First-principles data

According to r²SCAN+rVV10, Al5CuS8 [F-43m, no. 216] has a volumetric mass density of 3.09 g/cc, an energy above the convex hull of competing phases of -18 meV/atom and an atomization energy per atom of 4.58 eV atom⁻¹. Experiment gives Cu0.5Al2.5S4 (alloy, spinel, Fd-3m) a density of 3.06 g/cm³ (X-ray density).
At the r²SCAN level, Al3LaC3 [P63/mmc, no. 194] shows a volumetric mass density of 4.51 g/cc, an energy above the convex hull of competing phases of 48 meV/atom, an atomization energy per atom of 5.63 eV atom⁻¹ and a total density of states (TDOS) at EF of 0.05 per eV per atom.
According to r²SCAN, Ta2Sc7CaC6Cl6 [C2/m, no. 12] has a volumetric mass density of 4.65 g/cc, an energy above the convex hull of competing phases of -14 meV/atom, an atomization energy per atom of 6.08 eV atom⁻¹ and a total density of states (TDOS) at EF of 0.16 per eV per atom.
According to r²SCAN+U, Ti2Cr2O7 [P-1, no. 2] has a volumetric mass density of 4.60 g/cc and an energy above the convex hull of competing phases of 13 meV/atom.
At the GGA-PBEsol level, Tc4ScGe2 [P42/mnm, no. 136] shows a volumetric mass density of 8.90 g/cc, an energy above the convex hull of competing phases of 21 meV/atom and a total density of states (TDOS) at EF of 0.58 per eV per atom.
At the r²SCAN level, CoTc3 [Pmmn, no. 59] shows a volumetric mass density of 10.91 g/cc, an atomization energy per atom of 5.79 eV atom⁻¹ and a total density of states (TDOS) at EF of 0.912 per eV per atom.
According to r²SCAN, ZnIrTaMg [F-43m, no. 216] has a volumetric mass density of 12.38 g/cc and an atomization energy per atom of 4.94 eV atom⁻¹.
At the r²SCAN+rVV10 level, LiGeO2F [C2/m] shows a volumetric mass density of 4.38 g/cc, an energy above the convex hull of competing phases of 85 meV/atom and an atomization energy per atom of 4.79 eV atom⁻¹.
According to r²SCAN, WTi5Zr3AlO20 [P-1, no. 2] has a volumetric mass density of 5.50 g/cc, an energy above the convex hull of competing phases of 21 meV/atom and an atomization energy per atom of 6.94 eV atom⁻¹.
According to r²SCAN, PaSc2CsS4 [R-3m, no. 166] has a volumetric mass density of 5.45 g/cc, an energy above the convex hull of competing phases of 20 meV/atom, an atomization energy per atom of 5.29 eV atom⁻¹ and a total density of states (TDOS) at EF of 0.39 per eV per atom.
At the r²SCAN+rVV10 level, K2HfP2O8 [P-3, no. 147] shows a volumetric mass density of 3.66 g/cc, an energy above the convex hull of competing phases of -20 meV/atom and an atomization energy per atom of 5.82 eV atom⁻¹.
According to r²SCAN, Hg [P6/mmm] (no spin) has a volumetric mass density of 12.62 g/cc, an atomization energy per atom of 0.46 eV atom⁻¹ and a total density of states (TDOS) at EF of 0.274 per eV per atom. Experimentally, Hg (solid, R-3m) has a density of 14.193 g/cm³ (solid at melting point) and a cohesive energy of 68 kJ/mol.
According to r²SCAN, SnPd2Ba [Pmmn, no. 59] has a volumetric mass density of 7.49 g/cc, an energy above the convex hull of competing phases of -34 meV/atom, an atomization energy per atom of 4.13 eV atom⁻¹ and a total density of states (TDOS) at EF of 0.61 per eV per atom.
At the r²SCAN+U level, V2CuK2O8 [P21212, no. 18] shows a volumetric mass density of 3.05 g/cc and an energy above the convex hull of competing phases of 142 meV/atom.
At the r²SCAN+rVV10 level, VLi2F6 [Pnma, no. 62] shows a volumetric mass density of 3.11 g/cc, an energy above the convex hull of competing phases of 37 meV/atom and an atomization energy per atom of 4.70 eV atom⁻¹.
According to r²SCAN+rVV10, CuTiH [P4/nmm, no. 129] has a volumetric mass density of 6.16 g/cc, an energy above the convex hull of competing phases of 41 meV/atom, an atomization energy per atom of 4.10 eV atom⁻¹ and a total density of states (TDOS) at EF of 0.40 per eV per atom.
According to r²SCAN, Rh2FeTc5 [Amm2, no. 38] has a volumetric mass density of 11.35 g/cc, an energy above the convex hull of competing phases of 81 meV/atom, an atomization energy per atom of 5.95 eV atom⁻¹ and a total density of states (TDOS) at EF of 0.73 per eV per atom.
According to r²SCAN, Ga2Ta2ZrC2 [P63/mmc, no. 194] has a volumetric mass density of 9.79 g/cc, an energy above the convex hull of competing phases of 60 meV/atom, an atomization energy per atom of 6.69 eV atom⁻¹ and a total density of states (TDOS) at EF of 0.29 per eV per atom.
At the r²SCAN level, Sr7MgBe13As14 [P3] shows a volumetric mass density of 4.37 g/cc, an energy above the convex hull of competing phases of 28 meV/atom and an atomization energy per atom of 3.71 eV atom⁻¹.
At the r²SCAN+rVV10 level, Sn2Al3Ru8Ta3 [Pm-3m, no. 221] shows a volumetric mass density of 11.70 g/cc, an energy above the convex hull of competing phases of 19 meV/atom, an atomization energy per atom of 6.68 eV atom⁻¹ and a total density of states (TDOS) at EF of 0.02 per eV per atom.
According to r²SCAN, Rb2Pd3Se4 [Fmmm] has a volumetric mass density of 5.42 g/cc, an energy above the convex hull of competing phases of -66 meV/atom and an atomization energy per atom of 3.49 eV atom⁻¹.
According to r²SCAN, clinopyroxene-type VLiO3 has a volumetric mass density of 3.03 g/cc, an energy above the convex hull of competing phases of -4 meV/atom and an atomization energy per atom of 5.48 eV atom⁻¹. Measurements on VLiO3 (C2/c) find a density of 3.005 g/cm³ (single crystal, Archimedes).
At the r²SCAN level, Ga3Sc2Lu3O12 garnet shows a volumetric mass density of 7.13 g/cc, an energy above the convex hull of competing phases of -2 meV/atom and an atomization energy per atom of 6.40 eV atom⁻¹.
At the r²SCAN level, W2Rb3O8 [P2/c, no. 13] shows a volumetric mass density of 4.98 g/cc, an energy above the convex hull of competing phases of 102 meV/atom and an atomization energy per atom of 5.33 eV atom⁻¹.